Computed values

At the r²SCAN level, Y5Ge3 (space group P63/mcm) shows an a of 8.496 Å and a lattice parameter c of 6.442 Å. In experiments on it, a = 8.47, c = 6.35 Å (hexagonal).